Calculated properties

- ReFeB4 (space group Pmma, #51), (001) surface plane: GGA-PBEsol E_vac − EF 5.0 eV
- KIn4 (space group I4/mmm, #139), (112) surface plane: r2SCAN meta-GGA E_vac − EF 3.6 eV